DFT results

Q: What does PBE give for the Fe-Mo compound FeMo (P4/mmm, No. 123) (3 + 3 superlattice)?
A: The resistivity times mean free path, ρλ (mean over directions) is 9.101 10⁻¹⁶ Ω m², the resistivity times mean free path, ρλ (in the basal plane) is 9.070 10⁻¹⁶ Ω m² and the resistivity times mean free path, ρλ (along c) is 9.165 10⁻¹⁶ Ω m².

Q: What does PBE give for the Cu-Ni compound CuNi (P4/nmm, No. 129) (2 + 2 superlattice)?
A: The resistivity times mean free path, ρλ (mean over directions) is 7.414 10⁻¹⁶ Ω m², the resistivity times mean free path, ρλ (in the basal plane) is 6.697 10⁻¹⁶ Ω m² and the resistivity times mean free path, ρλ (along c) is 9.434 10⁻¹⁶ Ω m².